Simulation summary

Compound & Space group & Theory & Elastic constant C13 [GPa] & Elastic constant C33 [GPa] & Elastic constant C44 [GPa] \\
\hline
Al₂GaN₄Y & P4̄2m & DFT (PBEsol) & 140.1 & 221.7 & 74.55 \\